DFT-HSE06 run on YAG (Y3Al5O12) (Ia-3d), P on Y's site finished: distance between P and its nearest neighbor O in the -2 charge state = 1.80 Å, Δr(P) from the lattice site, q = -2 = 1.01 Å